Compound & Symmetry & Theory & Remark & Alloy formation enthalpy from the R-3m parent compounds LaCuO2 and GaCuO2 [meV/atom] \\
\hline
La2GaCu3O6 & C2/m & vdW-DF-cx & doubtful: the cell and its end members may not have kept one structure & 97.14 \\